First-principles data

r²SCAN run on La-Pd-Bi compound LaPd₂Bi (space group Pmmn, #59) finished: electrons per atom (filled shells, Bi 6s) = 1.6, band centre from the Fermi level (filled shells, Bi 6s) = -11.45 eV, electrons per atom (filled shells, Bi 6p) = 3.4, band centre from the Fermi level (filled shells, Bi 6p) = -3.12 eV
r²SCAN run on KCd₂RhF₈ (potassium cadmium rhodium fluoride) (space group P2/m, #10) finished: electron effective mass = 1.70 m_e